DFT results

| Crystal | Symmetry | Method | Result |
|---|---|---|---|
| YAgO2 | C2/m | HSE06 | computed E_g 3.78 eV |
| SrLaSi4 | I-4m2 | r2SCAN | V/N 22.4 A^3/atom |
| Cd6TiO8 | Fm-3m | MS0 | m_h* (harmonic average over directions) 0.880 m_e |
| MnGa2 | P6/mmm | optPBE-vdW | near-Fermi-level density of states (DOS, window half-width ≈ 0.4 eV) 0.741 states/eV per atom; largest on-site spin moment 3.364 μB |